First-principles data

Zr₃HfO₈ (space group #115), biaxial ε∥ = +1.5%, (110) plane
functional: PBEsol
strain energy Es: 6.270 meV per atom
average in-plane normal stress (+ tensile, − compressive): 5.998 GPa

WMo (space group Pmm2), -1.2% uniaxial strain along [010]
functional: PBEsol
remark: doubtful
strain energy Es: 2.246 meV per atom